Computed values

tetragonal HfTaN [P4/nmm], Nb replacing Ta, on 1 of 8 sublattice sites by r2SCAN meta-GGA => substitutional energy -0.01 eV
zincblende InSb [F-43m], Hg replacing In, on 1 of 16 sublattice sites by vdW-DF-C09 => substitutional energy 0.63 eV